P6/mmm ZrB2(10-11) on Fm-3m MgO(100), fit 2 by r2SCAN+rVV10 with HSE06 band edges (remark: this method failed a lab check: a barrier's change between two metals on one substrate) → electron barrier height 2.98 eV, hole barrier height 3.71 eV